Computed values

Calculations on Rb2Pd3S4 (Fmmm) with DD-r2SCANH with spin-orbit coupling yield a theoretical band gap E_g of 2.40 eV. Calculations on orthorhombic Ge1 La4 Te3 (No. 65) with r2SCAN+rVV10 yield a V/N of 33.2 Å³/atom. Calculations on Zr8C5 (R-3m) with r2SCAN with the coupling to phonons yield a Sommerfeld constant from r2SCAN with any spin-orbit coupling correction included of 10.73 mJ/(mol K²). Calculations on the (0001) surface of Ni2FeSbO6 (R3) with r2SCAN+U yield an E_surf of 1.30 J/m^2. With r2SCAN's bands fitted to HSE06's (with spin-orbit coupling), we obtain for rhombohedral Au1 S2 Sc1 (No. 166) (temperature: 900, bands: hse06, doping: 19) a HSE06+SOC band gap of the bands used (negative for band overlap) of 2.06 eV. With DFT-r2SCAN, we obtain for half-Heusler yttrium platinum antimonide a crystal density of 9.44 g/cm³, an E_hull (compound itself excluded from the hull) of -173 meV/atom and an atomization energy per atom of 5.47 eV/atom. With DFT-HSE06, we obtain for tetragonal Au2 S2 Sr1 (No. 141) a theoretical band gap E_g of 2.57 eV. With r2SCAN, harmonic, we obtain for triclinic DyTaO4 (dysprosium tantalate) (No. 2) a min ω_opt(Γ) (r2SCAN, < 0 if imaginary) of 56 cm-1, a highest zone-centre mode frequency from r²SCAN, neglecting LO–TO splitting of 869 cm-1, a lowest r2SCAN phonon frequency at zone-boundary points q = G/2 (negative if imaginary) of 23 cm-1, a largest-magnitude imaginary frequency in the r2SCAN phonon spectrum (shown as negative, 0 if none) of 0 cm-1, an ω_max (r2SCAN) of 871 cm-1 and a mode-averaged phonon frequency ω_avg from the r2SCAN meta-GGA of 352 cm-1. With r2SCAN+DMFT at 1200 K with no U on the anions, paramagnetic, at long wavelengths, we obtain for orthorhombic vanadium(III) phosphate (No. 63) (double counting: following, bands: r2scan, kelvin: 1200, wavelength: 633) a DMFT refractive index n in the long-wavelength limit of 1.89. With HSE06+D3, we obtain for rhombohedral COS (carbonyl sulfide) (No. 160) a theoretical band gap E_g of 6.05 eV. With DFT-r2SCAN, we obtain for the (100) surface of cubic Ni3 Sn7 (No. 229) (spin polarisation off) a work function Φ of 4.24 eV. With DFT-r2SCAN, we obtain for the (131) surface of orthorhombic Ge2 Y1 (No. 65) an E_surf of 0.72 J/m^2. Calculations on orthorhombic Ag1 Ba1 (No. 62) with r2SCAN+rVV10 yield a charge-current spin polarization P_j (majority spin positive) of 0.00 %, a root-mean-square band velocity at E_F of 3.64 10⁵ m/s, a smallest principal value of the plasma frequency tensor of 2.30 eV, a ρ × λ of 29.8 10⁻¹⁶ Ω m², a product of bulk resistivity and mean free path along the most favourable axis of 25.5 10⁻¹⁶ Ω m² and a (ρλ)_max (worst axis) of 33.3 10⁻¹⁶ Ω m². With DFT-PBEsol, we obtain for Ga4AsP3 (P-43m) (temperature: 300) a largest principal value of the PBEsol BTE lattice thermal conductivity tensor at room temperature of 43.75 W/mK, an average lattice thermal conductivity of the isotopically pure crystal at room temperature (BTE, PBEsol) of 45.26 W/mK, a relative contribution of four-phonon processes to the scattering of heat-carrying modes at room temperature, from the Boltzmann transport equation with the PBEsol functional of 11.6 %, a Λ_50 (PBEsol phonon BTE, 300 K) of 443.1 nm, a phonon thermal conductivity in the a direction at room temperature from the BTE with PBEsol force constants of 43.75 W/mK and a κ_ph,b (300 K, PBEsol BTE) of 43.75 W/mK. With r2SCAN+rVV10, we obtain for AgCd2GaSe4 (Cm) a crystal density of 5.64 g/cm³, an E_hull (compound itself excluded from the hull) of 50 meV/atom and an atomization energy per atom of 3.03 eV/atom. When AgCd2GaSe4 (orthorhombic wurtzite superstructure) is measured, the density is 5.763 g/cm³ (calculated from lattice parameters). With DFT-r2SCAN, we obtain for hexagonal Ga1 Pr1 Zn1 (No. 194) a crystal density of 6.81 g/cm³, an E_hull (compound itself excluded from the hull) of 18 meV/atom and a Fermi-level density of states of 0.38 per eV per atom. Calculations on orthorhombic Mn2 O5 Y1 (No. 55) with r2SCAN+U yield a V/N of 11.0 Å³/atom. Calculations on orthorhombic Mg4 Se5 Zn1 (No. 36) with HSEsol yield a formation enthalpy of -1.29 eV/atom. Calculations on trigonal As4 S7 Sn1 (No. 164) with r2SCAN with the gap of HSE06, with independent particles yield an extinction coefficient k of the film at 193 nm of 1.86 and an optical constant n of the film at a wavelength of 193 nm of 0.91. Calculations on Ge2Sb2Se5 (P-3m1) with r2SCAN+D4 yield a net magnetic moment μ of 0.00 μB per atom. With r2SCAN+rVV10, we obtain for SnSb3 (Im-3m) a crystal density of 7.00 g/cm³, an E_hull (compound itself excluded from the hull) of 20 meV/atom, an atomization energy per atom of 2.95 eV/atom and a Fermi-level density of states of 0.38 per eV per atom. Calculations on monoclinic Ba2 Mo3 O10 (No. 12) with r2SCAN+rVV10 yield a theoretical band gap E_g of 0.00 eV. Calculations on rhombohedral Bi6 Ir1 O12 (No. 148) with DFT-r2SCAN yield a shear modulus of elasticity of 26 GPa and a tensile modulus of 71 GPa. With DFT-r2SCAN, we obtain for the (100) surface of orthorhombic Be2 Mg1 Te3 (No. 36) an ionization energy of 5.95 eV.